Simulation summary

We ran transition-state theory on r2SCAN+rVV10 on the reaction H* + H* → H2(g) (recombinative desorption) with one atom from each of two neighbouring top atoms that aren't dimerised (GeH-H and GeH-H) on H-covered Ge(001)-2×1, strained by +1.5% in its plane (2.64 nm² cell) (remark: this method missed its lab check on barriers; a lower path may exist) and found that its log10 of k in 1/s for the activated step at a temperature of 300 °C is -2.3, its log10 of k in 1/s for the activated step at a temperature of 400 °C is 0.3 and its log10 of k in 1/s for the activated step at a temperature of 500 °C is 2.3. We ran HSE06 on r2SCAN+rVV10 geometries on rs-Al0.75Sc0.25N doped with 4.17 cation% Be and 4.17 anion% O (zero pressure, one Al34Sc12Be2N46O2 SQS) (remark: not checked against measurements) and found that its ΔE_VBM with respect to the wurtzite phase (aligned at anion sites) is 1.01 eV and its conduction-band offset relative to the wurtzite phase, aligned at the anions is -0.63 eV. We ran r2SCAN+rVV10 on the reaction O-H* + TiBr4 → O-TiBr3* + HBr (first ligand exchange) on α-cristobalite SiO2(101) with 4.9 single silanols per nm² (1.63 nm² cell) and found that its calculated band gap of the thin slab before the reaction step (surface states included) is 6.71 eV and its calculated E_LUMO − E_HOMO of the thin slab after the step (surface states counted, any volatile product removed) is 3.53 eV. We ran transition-state theory on HSE06-D3(BJ)//r2SCAN+rVV10 on the reaction Hf(NMe2)4 → HfC8H24N4(H)* (in which the surface's O-H bond parts, with what it took from the surface in brackets; Hf(NMe2)4 = tetrakis(dimethylamido)hafnium) at a full inhibitor layer of 1,2,4-triazole (bound by triazole + OH* → C2H2N3* + H2O; 4.2 per nm²) on amorphous HfO2 surface with an OH density of 6.7 nm⁻² (supercell area 1.19 nm², p_gas = 10 Pa) (remark: not checked against measurements; one patch of a glass that a learned potential made; with estimated vibrations) and found that its activation energy of the reaction from the adsorbed state, from the local Arrhenius slope at 250 °C is 0.63 eV, its log10 k_fwd (k_fwd in s⁻¹, adsorbed reactant) at 250 °C is 7.0, its log10(k_rev/s⁻¹) at 250 °C is 4.7 and its log10 of the gross forward rate per site in s⁻¹ at 250 °C, not corrected for the reverse reaction is 1.3.